[r2SCAN meta-GGA] NaYCu2P2 in P-3m1: DOS at E_F = 0.12 per eV per atom
[r2SCAN meta-GGA] LaZrAs2 in R-3m: DOS at E_F = 0.44 per eV per atom